Simulation summary

- O diffusion along the Σ13 (31-40)[0001] symmetric tilt grain boundary in hcp Ru: r2SCAN (remark: this method missed its lab check) migration activation energy Em of the O interstitial along [0001] 0.83 eV, migration activation energy Em of the O interstitial along [5-720] 1.67 eV
- O diffusion along the Σ13 (510)[001] symmetric tilt grain boundary in bcc Mo: PBEsol (remark: the same calculation in r2SCAN missed its lab check) migration activation energy Em of the O interstitial along [001] 0.60 eV, migration activation energy Em of the O interstitial along [1-50] 2.41 eV